PBE+D3(BJ) predicts that AlGaAs₂ [Cm, no. 8] (R3m atomic arrangement) (remark: doubtful: it includes the strain energy of another functional's geometry) has an energy relative to the P1 ordering of -0.608 meV per atom.

r²SCAN predicts that GaInSb₂ [Cm, no. 8] (Cm atomic arrangement) has an energy relative to the P1 ordering of 6.824 meV per atom.